{"compound": "Cd3ZnS3Te", "space_group": "P3m1", "method": "PET-OMAD-S (machine-learned potential)", "lowest optical phonon at the zone centre (negative if imaginary) [cm⁻¹]": 26.15}
{"compound": "TiMoCu", "space_group": "P4/nmm", "system": "under biaxial strain of +1.5% in the (100) plane", "method": "HSE06", "density of states within about 0.2 eV of the Fermi level [states/eV per atom]": 0.384}
{"compound": "Ti3W2", "space_group": "R-3m", "method": "PBEsol", "formation energy [eV/atom]": -0.02}
{"compound": "SrMgAg2Si2", "space_group": "C2/m", "method": "PBEsol", "volume [Å³/atom]": 20.1}